Calculated properties

Calculations on Hf3ZrO8 (I-42m) with r²SCAN yield an ε(0) of 91.8.